Calculated properties

According to HSE06 ΔSCF on r2SCAN+rVV10 geometries, a C atom (bonded to O and 2 C) of intact adsorbed acetylacetone (enol) on hydroxylated hexagonal La2O3(0001), with 10.0 OH per nm² (coverage 0.83 per nm²) (remark: its lab check passed, but had no case like this; one of several forms of this termination; the surface is metastable, as it has a lower form; at best metastable, as a reacted form is lower; a bond of the surface opens; a little less sure, as it converged slowly) has a core-level C 1s binding energy (from the vacuum level of the adsorbate-free surface, calibrated to one measured line) of 290.11 eV.
According to PBEsol ΔSCF on r2SCAN+rVV10 geometries, a C atom (in C12H29N3Ta; bonded to N and 3 C) of the adsorbed product of the step O-H* + Ta(NtBu)(NEt2)3 → O-Ta(NtBu)(NEt2)2* + HNEt2 on HfO2(-111) (monoclinic, hydroxylated, 2.3 terminal OH nm⁻² + 2.3 bridging OH nm⁻²) (adsorbate coverage of 0.76 per nm²) (remark: its lab check passed, but had no case like this; the product may have lower forms) has a core-level C 1s binding energy (from the vacuum level of the adsorbate-free surface, calibrated to one measured line) of 290.73 eV.
According to r2SCAN ΔSCF on r2SCAN+rVV10 geometries, a C atom (bonded to 2 C and N) of intact adsorbed aniline on α-Al2O3 with a hydroxylated (1-102) facet carrying terminal OH at 4.1 nm⁻² and bridged OH at 4.1 nm⁻² (adsorbate coverage of 0.82 per nm²) has a core-level C 1s binding energy (from the vacuum level of the adsorbate-free surface, calibrated to one measured line) of 290.88 eV.
At the PBEsol ΔSCF on r2SCAN+rVV10 geometries level, a C atom (in C5HF6O2; bonded to H and 2 C) of reacted hexafluoroacetylacetone (enol) (split into C5HF6O2 (on Y) and H (on O)) on fluorinated (111)-oriented bixbyite Y2O3 surface with 3.1 μ-F per nm² (adsorbate coverage of 0.52 per nm²) (remark: its lab check passed, but had no case like this; other products may be lower; less sure, as electrons probably drifted into a level that the hole pulls down) shows a core-level C 1s binding energy (from the vacuum level of the adsorbate-free surface, calibrated to one measured line) of 289.92 eV.
At the PBEsol ΔSCF on r2SCAN+rVV10 geometries level, a C atom (in a molecule with no bond to the surface; bonded to 2 H, N and C; one of 2 alike) of intact adsorbed ethylenediamine on α-cristobalite SiO2(101) surface with 4.9 single silanol groups per nm² (adsorbate coverage of 0.61 per nm²) (remark: its lab check passed, but had no case like this) shows a core-level C 1s binding energy (from the vacuum level of the adsorbate-free surface, calibrated to one measured line) of 291.90 eV.
According to HSE06 ΔSCF on r2SCAN+rVV10 geometries, a C atom (in C3HCoNO4; bonded to O and Co; one of 3 alike) of reacted Co(CO)3(NO) (turned into C3HCoNO4 (with H from the slab, on Si)) on Si(100)-(2×1), with one OH and one H on each dimer, and every OH on the same side of the row (coverage 0.85 per nm²) (remark: its lab check passed, but had no case like this; the surface is metastable, as it has a lower form; other products may be lower; less sure, as electrons probably drifted into a level that the hole pulls down) has a core-level C 1s binding energy (from the vacuum level of the adsorbate-free surface, calibrated to one measured line) of 291.93 eV.
According to r2SCAN ΔSCF on r2SCAN+rVV10 geometries, a C atom (bonded to N and 2 C; one of 2 alike) of intact adsorbed benzotriazole on bare m-ZrO2(-111) surface (adsorbate coverage of 0.75 per nm²) (remark: its lab check passed, but had no case like this) has a core-level C 1s binding energy (from the vacuum level of the adsorbate-free surface, calibrated to one measured line) of 291.76 eV.
At the r2SCAN ΔSCF on r2SCAN+rVV10 geometries level, a C atom (bonded to 2 O and C) of intact adsorbed acetic acid on clean (100) surface of copper (adsorbate coverage of 0.99 per nm²) shows a core-level C 1s binding energy (from the Fermi level, calibrated to one measured line) of 287.85 eV.